optB88-vdW predicts that tetragonal BaWO₄ (under biaxial strain of -3% in the (001) plane) has a calculated band gap Eg of 4.59 eV.